{"formula": "Po₃Bi₂", "sg": "R3̄m", "case": "2D sheet, 3-layer-thick film", "xc": "PBEsol+D3", "EA [eV]": 4.60}
{"formula": "Ba2Zn2PAsO", "sg": "Cm", "case": "(010) surface, 8.1 Å film", "xc": "DFT-HSE06", "EA [eV]": 2.40}
{"formula": "PbGeI₄", "sg": "C2/m", "case": "2D sheet, 2-layer-thick film", "xc": "r2SCAN+rVV10", "EA [eV]": 3.79}
{"formula": "Pb₂KC₂O₆F", "sg": "P6₃/mmc", "case": "2D sheet, layer count 1", "xc": "HSE06+D3", "EA [eV]": 1.63}
{"formula": "BeGeSb₂(1 1 0)", "sg": "I4̄2d", "case": "thickness t = 10.3 Å", "xc": "DFT-PBEsol", "EA [eV]": 4.54}
{"formula": "Pb₄MgS₄Se(1 1 0)", "sg": "C2/m", "case": "thickness t = 11.6 Å", "xc": "DFT-r2SCAN", "EA [eV]": 3.23}
{"formula": "MgRb₂ClBr₃(1 0 0)", "sg": "Immm", "case": "thickness t = 5.0 Å", "xc": "HSE12+SOC", "EA [eV]": 1.59}
{"formula": "W₂SeTe₃", "sg": "P2/m", "case": "2D sheet, layer count 1", "xc": "TASK", "remark": "doubtful", "EA [eV]": 3.49}
{"formula": "Fr₂HCl(112̄0)", "sg": "R3̄m", "case": "thickness t = 14.2 Å", "xc": "DFT-r2SCAN", "EA [eV]": 0.62}
{"formula": "Pb3S2Se", "sg": "P21/m", "case": "(010) surface, 12.0 Å film", "xc": "DFT-HSE06", "EA [eV]": 2.91}
{"formula": "SiP", "sg": "R3m", "case": "sheet, 2 layers", "xc": "DFT (LDA)", "EA [eV]": 4.88}
{"formula": "MgBaAsF", "case": "(100) thin film, ~11 Å thick, indexed on the ordered crystal's axes, outermost As replaced by Bi", "xc": "HISS", "EA [eV]": 2.57}